crystal & space group & functional & result \\
\hline
BaSrPd2As2 & P-3m1 & r2SCAN+rVV10 & unsigned quadrupole coupling constant (QCC) of Sr 14.9 MHz; Sr NQR frequency ν$_{NQR}$ (highest line) 2.48 MHz; electric field gradient V$_{zz}$ at As -12.5 ×10²¹ V/m²; asymmetry parameter of the electric field gradient at As 0.00; unsigned quadrupole coupling constant (QCC) of As 93.7 MHz; As NQR frequency ν$_{NQR}$ (highest line) 46.8 MHz \\
Bi1 Fe1 O4 Sr1 & P2$_1$/m & r2SCAN+U & unsigned quadrupole coupling constant (QCC) of Bi 567 MHz; Bi NQR frequency ν$_{NQR}$ (highest line) 94.5 MHz; electric field gradient V$_{zz}$ at Fe -6.08 ×10²¹ V/m²; asymmetry parameter of the electric field gradient at Fe 0.24 \\
Ir2 Mg1 Zr2 & Immm & r2SCAN meta-GGA & unsigned quadrupole coupling constant (QCC) of Zr 9.93 MHz; Zr NQR frequency ν$_{NQR}$ (highest line) 2.69 MHz \\
In1 Pt1 Sc1 & P$\bar{6}$2m & r2SCAN meta-GGA & unsigned quadrupole coupling constant (QCC) of In 147 MHz; In NQR frequency ν$_{NQR}$ (highest line) 24.3 MHz \\
Al1 Sc1 Si1 & Cmcm & r2SCAN meta-GGA & unsigned quadrupole coupling constant (QCC) of Al 4.81 MHz; Al NQR frequency ν$_{NQR}$ (highest line) 1.41 MHz; electric field gradient V$_{zz}$ at Si 1.33 ×10²¹ V/m²; asymmetry parameter of the electric field gradient at Si 0.85 \\
Ga1 Ge2 Pd7 & I4/mmm & r2SCAN meta-GGA & unsigned quadrupole coupling constant (QCC) of Ge 4.24 MHz; Ge NQR frequency ν$_{NQR}$ (highest line) 0.707 MHz \\
cesium lanthanum double tungstate (CsLaW$_2$O$_8$) & C2/c & r2SCAN meta-GGA & unsigned quadrupole coupling constant (QCC) of La 41.8 MHz; La NQR frequency ν$_{NQR}$ (highest line) 8.47 MHz; electric field gradient V$_{zz}$ at W 33.0 ×10²¹ V/m²; asymmetry parameter of the electric field gradient at W 0.62 \\
La2MnAgN & P4/mmm & r2SCAN meta-GGA & unsigned quadrupole coupling constant (QCC) of N 0.112 MHz; N NQR frequency ν$_{NQR}$ (highest line) 0.084 MHz \\